[r2SCAN+rVV10] metal–ferroelectric–metal stack (P4mm BaTiO₃ (001) film, TiN (001) electrodes, short-circuited), 17 cation planes thick, ending in TiO2, rock-salt TiN strained to fit the film, abrupt single-domain model (remark: not checked against measurements; the electrode is strained by up to 6.1%; carriers spilled into the film in r2SCAN+rVV10, so barriers and fields reflect a pinned band edge, not the interface): polarization perpendicular to the film for the geometry of its central layers, taken at zero electric field = 27.6 μC/cm2, electric displacement D at the film center = 27.4 μC/cm2
[r2SCAN+rVV10] capacitor at V = 0 (film: wurtzite AlN (0001), both electrodes: TiC (111) with Ti termination), 8 cation layers thick, rock-salt TiC strained to match the film, abrupt interfaces, single domain (remark: not checked against measurements): polarization along the film normal for the mid-film geometry at zero electric field, with respect to the layered hexagonal structure = 137.2 μC/cm2, electric displacement D at the film center = 139.2 μC/cm2, perpendicular strain ε_⊥ at the centre of the film, measured from bulk with the same in-plane lattice = 0.1 %, average out-of-plane polar off-centering of cations relative to anions in the bulk = 0.59 Å
[r2SCAN+rVV10] slab of hexagonal wurtzite Al₀.₆₇Sc₀.₃₃N(0001) in contact on both sides with the N-terminated surface of short-circuited WN(0001) electrodes, 8 cation layers thick, ordered alloy with zigzag minority-cation chains, NiAs-type WN strained to match the film, abrupt interfaces, single domain (remark: not checked against measurements; an electrode reconstructed; a band edge is near the Fermi level in r2SCAN+rVV10, so carriers may spill into the film): polarization along the film normal for the mid-film geometry at zero electric field, with respect to the layered hexagonal structure = 108.7 μC/cm2, electric displacement D at the film center = 109.8 μC/cm2
[r2SCAN+rVV10] orthorhombic (Pca2_1) Hf₀.₅Zr₀.₅O₂(111) ferroelectric capacitor with Ru(0001) electrodes at zero bias, 6 cation planes thick, ordered alloy, at -2% biaxial strain, hcp Ru strained to fit the film, abrupt single-domain model, polarization counted from cubic fluorite (remark: not checked against measurements): zero-field surface-normal polarization of the local structure at mid-thickness (cubic fluorite taken as P = 0) = 38.6 μC/cm2, electric displacement D at the film center = 39.3 μC/cm2, perpendicular strain ε_⊥ at the centre of the film, measured from bulk with the same in-plane lattice = 0.0 %, average out-of-plane polar off-centering of cations relative to anions in the bulk = 0.19 Å
[r2SCAN+rVV10] a shorted capacitor of polar (Pca21) Hf0.5Zr0.5O2 (001) between Al(111) electrodes, 8 cation planes thick, ordered alloy, fcc Al strained to fit the film, abrupt single-domain model, polarization counted from cubic fluorite (remark: not checked against measurements; the electrode is strained by up to 6.9%): zero-field surface-normal polarization of the local structure at mid-thickness (cubic fluorite taken as P = 0) = 56.6 μC/cm2, electric displacement D at the film center = 56.7 μC/cm2, perpendicular strain ε_⊥ at the centre of the film, measured from bulk with the same in-plane lattice = -0.1 %
[r2SCAN+rVV10] wurtzite AlN(0001) film sandwiched between two Ta(110) electrodes under short-circuit boundary conditions, 8-cation-layer monodomain film, abrupt interfaces, body-centered cubic tantalum strained to match (remark: not checked against measurements): polarization along the film normal for the mid-film geometry at zero electric field, with respect to the layered hexagonal structure = 137.1 μC/cm2, electric displacement D at the film center = 138.7 μC/cm2, perpendicular strain ε_⊥ at the centre of the film, measured from bulk with the same in-plane lattice = 0.2 %, average out-of-plane polar off-centering of cations relative to anions in the bulk = 0.59 Å
[r2SCAN+rVV10] wurtzite Al₀.₆₇Sc₀.₃₃N(0001) film sandwiched between two Al(111) electrodes under short-circuit boundary conditions, 8 cation planes thick, ordered alloy with zigzag chains of the rarer cation, fcc Al strained to fit the film, abrupt single-domain model, with 1/3 N removed and 1/3 O added for each outermost cation at its top interface, polarized toward the top interface (remark: not checked against measurements; an electrode reconstructed): polarization along the film normal for the mid-film geometry at zero electric field, with respect to the layered hexagonal structure = 103.9 μC/cm2, electric displacement D at the film center = 102.5 μC/cm2, perpendicular strain ε_⊥ at the centre of the film, measured from bulk with the same in-plane lattice = -0.2 %
[r2SCAN+rVV10] shorted BaTiO₃-based FeCAP (P4mm phase, (001) orientation) with Au(001) electrodes, 17 cation planes thick, ending in BaO, fcc Au strained to fit the film, abrupt single-domain model (remark: not checked against measurements): polarization perpendicular to the film for the geometry of its central layers, taken at zero electric field = 28.2 μC/cm2, electric displacement D at the film center = 27.5 μC/cm2, perpendicular strain ε_⊥ at the centre of the film, measured from bulk with the same in-plane lattice = -0.6 %, average out-of-plane polar off-centering of cations relative to anions in the bulk = 0.14 Å
[r2SCAN+rVV10] a shorted capacitor of wurtzite Al0.67Sc0.33N (0001) between Pt(110) electrodes, 8 cation planes thick, ordered alloy with zigzag chains of the rarer cation, fcc Pt strained to fit the film, abrupt single-domain model (remark: not checked against measurements; the electrode is strained by up to 6.5%): polarization along the film normal for the mid-film geometry at zero electric field, with respect to the layered hexagonal structure = 104.5 μC/cm2, electric displacement D at the film center = 104.1 μC/cm2, perpendicular strain ε_⊥ at the centre of the film, measured from bulk with the same in-plane lattice = 0.0 %
[r2SCAN+rVV10] slab of hexagonal wurtzite Al₀.₇₅Sc₀.₂₅N(0001) in contact on both sides with the Ti-terminated surface of short-circuited TiB₂(0001) electrodes, 8 cation layers thick, ordered alloy with zigzag minority-cation chains, AlB₂-type TiB₂ strained to match the film, abrupt interfaces, single domain (remark: not checked against measurements; the electrode is strained by up to 6.8%): polarization along the film normal for the mid-film geometry at zero electric field, with respect to the layered hexagonal structure = 119.4 μC/cm2, electric displacement D at the film center = 120.7 μC/cm2, perpendicular strain ε_⊥ at the centre of the film, measured from bulk with the same in-plane lattice = 0.2 %
[r2SCAN+rVV10] shorted KNbO₃-based FeCAP (P4mm phase, (001) orientation) with Ag(001) electrodes, 17 cation planes thick, ending in KO, fcc Ag strained to fit the film, abrupt single-domain model (remark: not checked against measurements; carriers spilled into the film in r2SCAN+rVV10, so barriers and fields reflect a pinned band edge, not the interface): polarization perpendicular to the film for the geometry of its central layers, taken at zero electric field = 20.8 μC/cm2
[r2SCAN+rVV10] orthorhombic (Pca2_1) Hf₀.₅Zr₀.₅O₂(001) ferroelectric capacitor with W(110) electrodes at zero bias, 8 cation planes thick, ordered alloy, bcc W strained to fit the film, abrupt single-domain model, polarization counted from cubic fluorite, with 1 O removed for each outermost cation at its top interface, polarized away from the top interface (remark: not checked against measurements): zero-field surface-normal polarization of the local structure at mid-thickness (cubic fluorite taken as P = 0) = 60.0 μC/cm2, electric displacement D at the film center = 61.0 μC/cm2, perpendicular strain ε_⊥ at the centre of the film, measured from bulk with the same in-plane lattice = -0.3 %, average out-of-plane polar off-centering of cations relative to anions in the bulk = 0.29 Å
[r2SCAN+rVV10] orthorhombic (Pca2_1) Hf₀.₅Zr₀.₅O₂(001) ferroelectric capacitor with Mo(110) electrodes at zero bias, 8 cation planes thick, ordered alloy, bcc Mo strained to fit the film, abrupt single-domain model, polarization counted from cubic fluorite, with W in place of all the outermost cations and 1 O added for each outermost cation at its top interface, polarized away from the top interface (remark: not checked against measurements; the film became distorted at an interface): zero-field surface-normal polarization of the local structure at mid-thickness (cubic fluorite taken as P = 0) = 45.6 μC/cm2, electric displacement D at the film center = 43.6 μC/cm2, perpendicular strain ε_⊥ at the centre of the film, measured from bulk with the same in-plane lattice = 0.1 %, average out-of-plane polar off-centering of cations relative to anions in the bulk = 0.29 Å
[r2SCAN+rVV10] a shorted capacitor of tetragonal (P4mm) KNbO3 (001) between NbO2-ended SrNbO3(001) electrodes, 17 cation planes thick, ending in KO, cubic perovskite SrNbO3 strained to fit the film, abrupt single-domain model, polarity named as it started (remark: not checked against measurements; the film lost most of its polarization as it relaxed; carriers spilled into the film in r2SCAN+rVV10, so barriers and fields reflect a pinned band edge, not the interface): polarization perpendicular to the film for the geometry of its central layers, taken at zero electric field = 8.4 μC/cm2
[r2SCAN+rVV10] (100)-oriented t-ZrO₂ (P42/nmc) between two molybdenum (110) electrodes shorted together, 8 cation planes thick, clamped to the polar phase's lattice, pseudocubic indices, fourfold axis in the plane along the polar phase's long axis, bcc Mo strained to fit the film, abrupt single-domain model (remark: not checked against measurements): zero-field surface-normal polarization of the local structure at mid-thickness (cubic fluorite taken as P = 0) = 0.1 μC/cm2, electric displacement D at the film center = 0.1 μC/cm2, perpendicular strain ε_⊥ at the centre of the film, measured from bulk with the same in-plane lattice = 0.1 %
[r2SCAN+rVV10] wurtzite Al₀.₈₆Sc₀.₁₄N(0001) film sandwiched between two Cu(111) electrodes under short-circuit boundary conditions, sharp-interface monodomain model, 8 cation planes, ordered supercell with zigzag minority-cation chains, Cu (fcc, Fm-3m) strained to the film's in-plane cell (remark: not checked against measurements): polarization along the film normal for the mid-film geometry at zero electric field, with respect to the layered hexagonal structure = 122.5 μC/cm2, electric displacement D at the film center = 122.3 μC/cm2, perpendicular strain ε_⊥ at the centre of the film, measured from bulk with the same in-plane lattice = 0.0 %, average out-of-plane polar off-centering of cations relative to anions in the bulk = 0.56 Å
[r2SCAN+rVV10] a shorted capacitor of wurtzite GaN (0001) between RuAl(110) electrodes, 8 cation planes thick, CsCl-type RuAl strained to fit the film, abrupt single-domain model (remark: not checked against measurements; the electrode is strained by up to 7.6%): polarization along the film normal for the mid-film geometry at zero electric field, with respect to the layered hexagonal structure = 134.8 μC/cm2, electric displacement D at the film center = 135.9 μC/cm2, perpendicular strain ε_⊥ at the centre of the film, measured from bulk with the same in-plane lattice = -0.1 %
[r2SCAN+rVV10] short-circuited MIM structure (insulator: wurtzite AlN(0001), electrodes: CoAl(110)), 8 cation layers, CsCl-type CoAl pseudomorphic to the film, single ferroelectric domain, abrupt junctions (remark: not checked against measurements): polarization along the film normal for the mid-film geometry at zero electric field, with respect to the layered hexagonal structure = 136.6 μC/cm2, electric displacement D at the film center = 137.9 μC/cm2, perpendicular strain ε_⊥ at the centre of the film, measured from bulk with the same in-plane lattice = 0.2 %, average out-of-plane polar off-centering of cations relative to anions in the bulk = 0.59 Å
[r2SCAN+rVV10] a shorted capacitor of wurtzite AlN (0001) between SrO-ended SrRuO3(001) electrodes, 8 cation planes thick, cubic perovskite SrRuO3 strained to fit the film, abrupt single-domain model (remark: not checked against measurements; an electrode reconstructed; carriers spilled into the film in r2SCAN+rVV10, so barriers and fields reflect a pinned band edge, not the interface): polarization along the film normal for the mid-film geometry at zero electric field, with respect to the layered hexagonal structure = 116.4 μC/cm2, electric displacement D at the film center = 104.2 μC/cm2
[r2SCAN+rVV10] short-circuited SrRuO₃/BaTiO₃/SrRuO₃ (001) capacitor with a tetragonal P4mm film and SrO-terminated electrodes, 17 cation planes thick, ending in TiO2, cubic perovskite SrRuO3 strained to fit the film, abrupt single-domain model, with Zr in place of all the outermost cations at its top interface, polarized away from the top interface (remark: not checked against measurements; a band edge is near the Fermi level in r2SCAN+rVV10, so carriers may spill into the film): polarization perpendicular to the film for the geometry of its central layers, taken at zero electric field = 26.6 μC/cm2, electric displacement D at the film center = 25.6 μC/cm2
[r2SCAN+rVV10] a shorted capacitor of polar (Pca21) Hf0.5Zr0.5O2 (111) between Ir(111) electrodes, 8 cation planes thick, ordered alloy, fcc Ir strained to fit the film, abrupt single-domain model, polarization counted from cubic fluorite (remark: not checked against measurements): zero-field surface-normal polarization of the local structure at mid-thickness (cubic fluorite taken as P = 0) = 33.2 μC/cm2, electric displacement D at the film center = 33.6 μC/cm2, perpendicular strain ε_⊥ at the centre of the film, measured from bulk with the same in-plane lattice = 0.0 %, average out-of-plane polar off-centering of cations relative to anions in the bulk = 0.17 Å
[r2SCAN+rVV10] orthorhombic (Pca2_1) ZrO₂(001) ferroelectric capacitor with Nb(110) electrodes at zero bias, monodomain film of 8 cation layers, body-centered cubic niobium strained to match it, abrupt interfaces, cubic fluorite as the nonpolar reference (remark: not checked against measurements): zero-field surface-normal polarization of the local structure at mid-thickness (cubic fluorite taken as P = 0) = 50.7 μC/cm2, electric displacement D at the film center = 49.9 μC/cm2, perpendicular strain ε_⊥ at the centre of the film, measured from bulk with the same in-plane lattice = 0.0 %, average out-of-plane polar off-centering of cations relative to anions in the bulk = 0.29 Å
[r2SCAN+rVV10] orthorhombic (Pca2_1) HfO₂(001) ferroelectric capacitor with W(110) electrodes at zero bias, monodomain film of 8 cation layers, body-centered cubic tungsten strained to match it, abrupt interfaces, cubic fluorite as the nonpolar reference (remark: not checked against measurements): zero-field surface-normal polarization of the local structure at mid-thickness (cubic fluorite taken as P = 0) = 58.4 μC/cm2, electric displacement D at the film center = 59.2 μC/cm2, perpendicular strain ε_⊥ at the centre of the film, measured from bulk with the same in-plane lattice = -0.2 %, average out-of-plane polar off-centering of cations relative to anions in the bulk = 0.29 Å
[r2SCAN+rVV10] short-circuited VN(111)/HfO₂(001)/VN(111) capacitor with a polar Pca2_1 film and V-terminated electrodes, d = 8 cation planes, B1-phase VN strained to be commensurate with the film, one domain, abrupt junctions, P referred to the cubic fluorite parent phase (remark: not checked against measurements): zero-field surface-normal polarization of the local structure at mid-thickness (cubic fluorite taken as P = 0) = 58.6 μC/cm2, electric displacement D at the film center = 59.5 μC/cm2, perpendicular strain ε_⊥ at the centre of the film, measured from bulk with the same in-plane lattice = -0.3 %, average out-of-plane polar off-centering of cations relative to anions in the bulk = 0.29 Å